Zr3N4 [I-43d] by HSE06@PBE -> calculated band gap 2.73 eV; vs observed: Zr3N4 (cubic (c-Zr3N4), I-43d): band gap = 1.6 eV